Calculated properties

Compound; Symmetry; System; experiment; Functional; Remark; Conduction-band effective mass [m_e]
ZrTi3O8; Cm; biaxial ε∥ = +2.4%, (100) plane; -; LDA; -; 2.23
Na3Li3Sb2; P3m1; lattice fixed to that of Na3Li3As2; -; revPBE; -; 0.35
InAlSb2; P-4m2; ε_[100] = +1%, uniaxial; -; PBE+D3(BJ); -; 0.04
ScGaAlN3; I4mm; biaxial ε∥ = -1%, (001) plane; -; PBE; doubtful; 0.25
Mo4Se5S3; Cm; ε_[010] = -1%, uniaxial; -; GFN1-xTB (tight binding); doubtful; 0.94
ScAl3N4; Cm; lattice fixed to that of GaAl3N4; -; r2SCAN; -; 1.10
LaLuSi2O7; C2; -; -; vdW-DF-cx; -; 0.53
CdZn4S5; R3m; biaxial ε∥ = -2.4%, (10-10) plane; -; PBE; -; 0.18
SrPbAsBr; Pmm2; -; -; r²SCAN+rVV10; -; 0.70
Cu2HOI; Pnma; -; -; PBEsol; -; 0.21
h-boron nitride; P63/mmc; (0001) plane strained biaxially by +2.4%, remaining dimensions unchanged; -; LDA; -; 0.50
SiGe2N4; P21/m; biaxial ε∥ = +3%, (010) plane; -; LDA; -; 0.34
KTaO3; Pm-3m; -1.5% uniaxial strain along [111]; KTaO3 (Pm-3m): electron mass = 0.5 m_e (density-of-states, degenerate n-type, Schottky barrier tunnelling); r2SCAN; doubtful: the result may have an error that comes from the set-up or the analysis; 0.43
molybdic oxide; Ama2; lattice fixed to that of CrO3; -; PBE; doubtful; 5.52
PbSbS2Br; C2/m; ε_[100] = +1%, uniaxial; -; r²SCAN+rVV10; -; 0.35
Cs2TiCl6; Fm-3m; at 6 GPa; -; PBE; -; 1.96